DFT (r2SCAN) predicts that amorphous SiO₂–TiO₂–Na₂O (75.5 mol% SiO₂, 18.1 mol% TiO₂, 6.4 mol% Na₂O) (remark: a learned potential made the glass) has a static relative permittivity of 5.54.

DFT (r2SCAN) gives amorphous Si₀.₇₇Y₀.₂₃O₀.₄₈N₀.₉₄ (remark: a learned potential made the glass) a static relative permittivity of 10.5.

r²SCAN+rVV10 predicts that amorphous Hf₀.₅₈Y₀.₃₃Si₀.₀₉O₁.₂₉N₀.₃₆ (remark: a learned potential made the glass) has a mass density of 7.710 g/cm3, an elastic modulus of 133 GPa, an avg. CN of cations of 6.04, an average distance between bonded atoms of 2.175 angstrom and an energy of formation from the elements of -3.24 eV per atom.

r²SCAN with HSE06's shift gives amorphous SiO₂–B₂O₃–Li₂O (88.3 mol% SiO₂, 6.1 mol% B₂O₃, 5.6 mol% Li₂O) (remark: a learned potential made the glass) a theoretical optical band gap (Tauc) of 7.54 eV and a refractive index n at λ = 633 nm of 1.465.

r²SCAN with HSE06's shift predicts that amorphous B₀.₇Si₀.₃O₁.₁N₀.₃₇ (remark: a learned potential made the glass) has a theoretical optical band gap (Tauc) of 6.12 eV and a refractive index n at λ = 633 nm of 1.585.

DFT (r2SCAN) gives W₇₀Cu₁₃Si₁₇ glass (at.%) (remark: a learned potential made the glass) a mass density of 15.55 g/cm3, an average coordination number of 12.3, an average distance between bonded atoms of 2.785 angstrom and an energy of formation from the elements of 0.263 eV per atom.

DFT (r2SCAN) gives amorphous Zr58Mg42 oxide (remark: a learned potential made the glass) a static relative permittivity of 18.7.

r²SCAN+rVV10 predicts that amorphous Sn₉Sb₁₆Se₇₅ (at.%) (remark: a learned potential made the glass) has a mass density of 4.867 g/cm3, an elastic modulus of 17.5 GPa, an average distance between bonded atoms of 2.555 angstrom and an energy of formation from the elements of -0.119 eV per atom.

r²SCAN+rVV10 predicts that amorphous Sn₁₂Ge₃₂Te₄₁Se₁₅ (at.%) (remark: a learned potential made the glass) has a mass density of 5.519 g/cm3, an elastic modulus of 27.3 GPa, an average coordination number of 2.87, an average distance between bonded atoms of 2.728 angstrom and an energy of formation from the elements of -0.0608 eV per atom.

a learned potential gives amorphous As₃₃Sb₂₁S₄₆ (at.%) a mass density of 3.831 g/cm3, a number density n of 35.47 atoms/nm³ and an average coordination number of 2.567.

DFT (r2SCAN) predicts that amorphous Ta₂O₅–ZrO₂–TiO₂ (29 mol% Ta₂O₅, 46.5 mol% ZrO₂, 24.5 mol% TiO₂) (remark: a learned potential made the glass) has a static relative permittivity of 22.5.

DFT (r2SCAN) gives amorphous As₅₀Te₃₆Se₁₄ (at.%) (remark: a learned potential made the glass) a static relative permittivity of 16.9.

DFT (r2SCAN) predicts that amorphous Si₀.₇Y₀.₂₄Al₀.₀₆O₀.₇₄N₀.₇₄ (remark: a learned potential made the glass) has a static relative permittivity of 10.3.

r²SCAN+rVV10 gives amorphous Al₀.₅₃Si₀.₃₉B₀.₀₈O₀.₉₆N₀.₄₉ (remark: a learned potential made the glass) a mass density of 2.871 g/cm3, an elastic modulus of 162 GPa, an avg. CN of cations of 4.12, an average distance between bonded atoms of 1.755 angstrom and an energy of formation from the elements of -2.35 eV per atom.

r²SCAN+rVV10 predicts that amorphous As₁₂Sb₁₉Te₃₈Se₃₁ (at.%) (remark: a learned potential made the glass) has a mass density of 5.338 g/cm3, an elastic modulus of 18.2 GPa, an average coordination number of 2.49, an average distance between bonded atoms of 2.693 angstrom and an energy of formation from the elements of -0.0196 eV per atom.

r²SCAN+rVV10 predicts that amorphous Al₀.₅₅Si₀.₄₅O₀.₈₃N₀.₆ (remark: a learned potential made the glass) has a mass density of 2.981 g/cm3, an elastic modulus of 180 GPa, an avg. CN of cations of 4.23, an average distance between bonded atoms of 1.782 angstrom and an energy of formation from the elements of -2.25 eV per atom.

r²SCAN+D3 predicts that amorphous Ge₂₆Si₁₀S₆₄ (at.%) (remark: a learned potential made the glass) has a theoretical E_g (without band tails) of 2.27 eV.

DFT (r2SCAN) predicts that amorphous HfO₂–La₂O₃–Al₂O₃–SiO₂ (51.4 mol% HfO₂, 21.5 mol% La₂O₃, 17.4 mol% Al₂O₃, 9.7 mol% SiO₂) (remark: a learned potential made the glass) has a static relative permittivity of 16.3.

DFT (r2SCAN) predicts that amorphous Co63B22Mo15 (remark: a learned potential made the glass) has a mass density of 8.643 g/cm3, an average coordination number of 12.0, an average distance between bonded atoms of 2.449 angstrom and an energy of formation from the elements of 0.0541 eV per atom.

r²SCAN+rVV10 gives amorphous Si₀.₇₅Zr₀.₂₅O₁.₃₃N₀.₄₄ (remark: a learned potential made the glass) a mass density of 3.180 g/cm3, an elastic modulus of 101 GPa, an avg. CN of cations of 4.38, an average distance between bonded atoms of 1.797 angstrom and an energy of formation from the elements of -2.56 eV per atom.

r²SCAN+rVV10 predicts that amorphous Al₂O₃–BaO–MgO (36.1 mol% Al₂O₃, 47.6 mol% BaO, 16.3 mol% MgO) (remark: a learned potential made the glass) has a mass density of 4.036 g/cm3, an elastic modulus of 68.9 GPa, an avg. CN of cations of 5.10, an average distance between bonded atoms of 2.274 angstrom and an energy of formation from the elements of -3.17 eV per atom.

r²SCAN with HSE06's shift predicts that amorphous SiO₂–B₂O₃–ZnO–La₂O₃ (57.7 mol% SiO₂, 15.3 mol% B₂O₃, 19.6 mol% ZnO, 7.4 mol% La₂O₃) (remark: a learned potential made the glass) has a refractive index n at λ = 633 nm of 1.623.

r²SCAN with HSE06's shift predicts that amorphous Ga₂O₃–SnO₂ (50.4 mol% Ga₂O₃, 49.6 mol% SnO₂) (remark: a learned potential made the glass) has a refractive index n at λ = 633 nm of 1.971.

r²SCAN+rVV10 gives amorphous In₁₆Te₈₄ (at.%) (remark: a learned potential made the glass) a mass density of 5.740 g/cm3, an elastic modulus of 20.4 GPa, an average coordination number of 2.76, an average distance between bonded atoms of 2.866 angstrom and an energy of formation from the elements of -0.0526 eV per atom.

r²SCAN with HSE06's shift gives amorphous Sb₄₀Se₁₃S₄₇ (at.%) (remark: a learned potential made the glass; this method failed a lab check: Tauc gap, between like materials) a theoretical optical band gap (Tauc) of 1.77 eV.

r²SCAN with HSE06's shift predicts that amorphous Ge20Se59Te21 (remark: a learned potential made the glass) has a refractive index n at λ = 1550 nm of 2.816.

r²SCAN with HSE06's shift predicts that amorphous In₁₂Ge₃₈Te₅₀ (at.%) (remark: a learned potential made the glass; this method failed a lab check: Tauc gap, between like materials) has a theoretical optical band gap (Tauc) of 0.507 eV.

r²SCAN+rVV10 gives amorphous ZnO-In₂O₃ (molar ratio 75.8:24.2) (remark: a learned potential made the glass) a mass density of 6.273 g/cm3, an elastic modulus of 101 GPa, an avg. CN of cations of 4.77, an average distance between bonded atoms of 2.070 angstrom and an energy of formation from the elements of -1.64 eV per atom.

r²SCAN with HSE06's shift predicts that amorphous Ge₄₇S₅₃ (at.%) (remark: a learned potential made the glass) has a refractive index n at λ = 1550 nm of 2.939.

r²SCAN with HSE06's shift gives amorphous Nb77Ti23 oxide (remark: a learned potential made the glass) a theoretical optical band gap (Tauc) of 4.13 eV and a refractive index n at λ = 633 nm of 2.201.

r²SCAN with HSE06's shift predicts that amorphous HfO₂–Al₂O₃–ZrO₂ (86.3 mol% HfO₂, 5.3 mol% Al₂O₃, 8.4 mol% ZrO₂) (remark: a learned potential made the glass) has a theoretical optical band gap (Tauc) of 5.52 eV and a refractive index n at λ = 633 nm of 2.074.

DFT (r2SCAN) gives amorphous SiO₂–B₂O₃–GeO₂–Al₂O₃ (62.7 mol% SiO₂, 14.8 mol% B₂O₃, 18.9 mol% GeO₂, 3.6 mol% Al₂O₃) (remark: a learned potential made the glass) a static relative permittivity of 4.21.